First-principles data

HSE06-D3(BJ)//r²SCAN+rVV10 gives the etch step (*N)2SiF2 + HF(g) → (*N)SiF3 + *NH (HF breaking the Si-N back bond, with a neighbouring group of the surface as the proton's relay; once the site has reacted with 1 HF) on a-Si3N4 with 4.3 NH2/nm² and 4.3 NH/nm² (Si center, neighbors before reaction F (1.59 Å), F (1.60 Å), N (1.72 Å) and N (1.73 Å), scission of the 1.73 Å bond, 1.16 nm² cell) (remark: r2SCAN+rVV10 missed its lab check on barriers; its edge-sharing tetrahedra may be unusually reactive; one patch of a glass that a learned potential made; one site of one small amorphous model; the surface is metastable, as it has a lower form) an activation barrier (from the adsorbed state) of 1.17 eV, a transition-state energy (relative to the separated reactants) of 0.41 eV and a reverse barrier of 1.65 eV.

RPBE//r²SCAN+rVV10 predicts that the ligand transfer O* + WOF4 → O-WOF3* + F*, which hands F to a top Si atom (originally bonded to 4 O) on a-SiO2 with 1.4 free OH/nm² (1.45 nm² slab cell) (remark: not checked against measurements; a higher saddle may lie on the way; one patch of a glass that a learned potential made; the site is in a strained three-membered ring; the surface is metastable, as it has a lower form) has an activation barrier (from the adsorbed state) of 0.49 eV, a transition-state energy (relative to the separated reactants) of 0.81 eV, a reverse barrier of 1.87 eV and an overall barrier (largest rise from any state to a later one) of 0.81 eV.

r²SCAN+rVV10 gives the etch step *Al + *NH2 + HBr(g) → *Al-Br + NH3(g) (HBr turning NH2 into NH3; once the site has reacted with 1 HBr) on F/H-terminated AlN(10-10) (one F per surface Al, one H per surface N) (A_cell = 0.93 nm²) (remark: not checked against measurements; a higher saddle may lie on the way; a lower path may exist; includes the relief of any strain from the step before; the reference surface relaxed to a lower form; the saddle covers only a later part of the step) an activation barrier (from the adsorbed state) of 3.00 eV and a transition-state energy (relative to the separated reactants) of 2.57 eV.

RPBE//r²SCAN+rVV10 predicts that the ligand transfer F* + AlCl2(CH3) → Cl* + AlFCl(CH3), which hands Cl to a top Hf atom (originally bonded to 6 F) on (100) facet of HfF4 (1.52 nm² slab cell) (remark: r2SCAN+rVV10 missed its lab check on barriers) has an activation barrier (from the start of the path) of 0.28 eV, a transition-state energy (relative to the separated reactants) of 0.01 eV, a reverse barrier (from the adsorbed products) of 0.09 eV and an overall barrier (largest rise from any state to a later one, desorption included) of 0.40 eV.

rev-vdW-DF2//r²SCAN+rVV10 predicts that the etch step (*Si)SiI3 + HF(g) → *SiH + SiI3F(g) (HF breaking the last Si-Si back bond) on Si(111), with one H on each top Si atom (1.15 nm² cell) (remark: r2SCAN+rVV10 missed its lab check on barriers; a lower path may exist) has an activation barrier (from the adsorbed state) of 1.88 eV, a transition-state energy (relative to the separated reactants) of 1.66 eV and a reverse barrier (from the adsorbed products) of 2.68 eV.

RPBE//r²SCAN+rVV10 predicts that the reaction Ga(C2H5)3(g) → Ga(C2H5)2* + C2H5* (dissociative adsorption) at two atoms of one trimer (bare As and bare As) on clean GaAs(111)B-2×2 (1.66 nm² cell) (remark: r2SCAN+rVV10 missed its lab check on barriers) has an activation barrier (from the adsorbed state) of 1.15 eV, a transition-state energy (relative to the separated reactants) of 1.53 eV and an overall barrier (largest rise from any state to a later one) of 1.53 eV.

HSE06-D3(BJ)//r²SCAN+rVV10 gives the etch step CHF3(g) → CHF2 (on 1 O and 1 Ti) + F (on 1 Ti) (CHF3 breaking its C-F bond) on (001)-oriented tetragonal SrTiO3 with a clean TiO2-terminated surface (1.21 nm² slab cell) (remark: not checked against measurements) an activation barrier (from the adsorbed state) of 1.61 eV, a transition-state energy (relative to the separated reactants) of 1.06 eV, a reverse barrier of 3.35 eV and an overall barrier (largest rise from any state to a later one) of 1.61 eV.

rev-vdW-DF2//r²SCAN+rVV10 predicts that the reaction SiH2Cl2(g) + H* → SiH2Cl* + HCl(g) (exchange with a surface group; the molecule's Si atom gives one of its own H atoms to the leaving group, and takes the surface's) at a surface Si atom on (11-20) face of 4H-SiC terminated by hydrogen (A_cell = 1.07 nm²) (remark: not checked against measurements; a lower path may exist) has an activation barrier (from the adsorbed state) of 2.51 eV, a transition-state energy (relative to the separated reactants) of 2.19 eV, a reverse barrier (from the adsorbed products) of 1.65 eV and an overall barrier (largest rise from any state to a later one, desorption included) of 2.51 eV.

HSE06-D3(BJ)//r²SCAN+rVV10 predicts that the reaction SiHCl2* → SiHCl* + Cl* (decomposition of an adsorbed fragment; the group's Cl moves to a surface Ge atom that is three or more bonds from its site, and its Si atom bonds to a surface Ge atom that is two bonds from its site) at the two atoms of one dimer (Ge-SiHCl2 and Ge-H) on otherwise clean Ge(001)-2×1 (2.56 nm² cell) (remark: r2SCAN+rVV10 missed its lab check on barriers; a state with two lone dangling bonds may have a lower, spin-polarized form; the reference surface relaxed to a lower form) has an activation barrier of 1.28 eV and a reverse barrier of 0.61 eV.

r²SCAN+rVV10 gives the etch step *Ga + *NH2 + HF(g) → *Ga-F + NH3(g) (HF turning NH2 into NH3; once the site has reacted with 1 HF) on GaN(10-10), with one F on each top Ga and one H on each top N (0.99 nm² cell) (remark: not checked against measurements; a higher saddle may lie on the way; the saddle covers only a later part of the step) an activation barrier (from the adsorbed state) of 1.07 eV and a transition-state energy (relative to the separated reactants) of 0.41 eV.

r²SCAN+rVV10 predicts that the reaction Si-O + H2 → Si-H + H-O of one molecule with one Si-O bond in MgSiO3 (amorphous) (on average for 3 bonds taken as representative) (remark: barely checked against measurements; a learned potential made the glass; probably about 0.2 eV too low, to judge by coupled cluster on molecules; the search is unsure in glasses with a metal; at some sites a higher saddle may lie on the way; at some sites it includes the molecule's move from another atom, where it may react more easily) has an activation barrier (from the molecule's lowest state beside the bond) of 2.06 eV.

RPBE//r²SCAN+rVV10 predicts that the reaction RuO4 → RuO3* + O* (dissociative adsorption) on bare Rh(111) (0.99 nm² cell) (remark: r2SCAN+rVV10 missed its lab check on barriers; a barrierless path may exist; its electronic state is in doubt; r2SCAN+rVV10's magnetism here may be an artefact) has an activation barrier (from the adsorbed state) of 0.74 eV, a transition-state energy (relative to the separated reactants) of -0.90 eV and a reverse barrier of 0.89 eV.